DFT results

| Crystal | System | Theory | Remark | Core-level Zn 2p binding-energy shift (relative to its element's mean in the defect-free film) [eV] |
|---|---|---|---|---|
| InGaZnO4 (amorphous, low density, 5.53 g/cm³) | Zn atom (with a share of the trapped electrons; neighbours O at 2.01, 2.05 and 2.14 Å; nearest metal Ga at 2.42 Å; 3.24 Å from the defect) at interstitial H (charge -1; as a hydroxyl; nearest metals Zn at 2.4 Å, Zn at 2.6 Å, In at 2.8 Å, Zn at 3.2 Å and In at 3.3 Å) | LAK ΔSCF on r²SCAN geometries | not checked against measurements; a learned potential made the glass; metals trap two of the electrons, and in HSE06 such forms are almost never as stable as charge +1; without the cell's charged background, about 0.2 eV higher per unit of positive charge | -0.03 |